First-principles data

DFT (r2SCAN) run on V_O complex with 2 N replacing 2 neighboring O, near the a-Al2O3/a-InGaZnO4 interface, 2.4 Å from interface 1 on the amorphous InGaZnO4 side (remark: one site in one model; a nearby site is lower; a lower state of another sort isn't counted; a lower structure may be missing; the defect moves or rebonds away from this site; includes a wider rearrangement of the stack; not checked against measurements) finished: passivation reaction energy (negative if exothermic) exchanging atoms with N2 molecules and O2 molecules, Fermi level at mid-gap of amorphous InGaZnO4 = 5.07 eV